DFT results

- encounter complex for gas-phase conversion of W(CH₃)₆ and Zn(C₂H₅)₂ into W(C₂H₅)(CH₃)₅ and Zn(C₂H₅)(CH₃) by ligand exchange, total electron spin 0: ωB97X-D3(BJ) Zn–C distance (bond formed in the reaction) 3.09 angstrom, Mayer bond order of the Zn–C bond formed in the reaction 0.05